| Formula | System | Method | Maximum C-In-O angle [degrees] | Angle N-In-O [degrees] |
|---|---|---|---|---|
| gaseous InMe2(dmae) | name: (2-dimethylaminoethoxo)dimethylindium | ωB97X-D3(BJ) | 113 | 81 |